Simulation summary

[LDA] rock salt AlN with Zn on 25% of the cation sites and V on 12.5% of the cation sites, stress-free, one quasi-random Al30Zn12V6N48 cell (remark: the same calculation in r2SCAN+rVV10 missed its lab check): energy above the wurtzite phase = 254.6 meV per formula unit